Calculated properties

InGaZnO4 (amorphous, quench rate = 3 K/ps), O atom (bonded to 2 In, 1 Ga and 1 Zn; 2.53 Å from the defect) at an O vacancy (charge 0; the missing O was bonded to 1 In, 1 Ga and 2 Zn; nearest metals In at 1.5 Å, Ga at 1.8 Å, Zn at 2.2 Å, Zn at 2.7 Å and Ga at 3.5 Å) by r2SCAN (remark: not checked against measurements; a learned potential made the glass; includes a lasting rearrangement of the glass; with the core hole its sign may differ) -> initial-state contribution to the O 1s binding energy shift from the average over O atoms in the defect-free film -0.33 eV, O 1s binding energy shift in the initial-state approximation, relative to the same atom without the defect 0.11 eV